RbKO2 (space group Aem2), 1 + 1 superlattice | DFT (r2SCAN) | mean interatomic distance between rubidium and its 6 nearest neighbouring atoms: 2.824 Å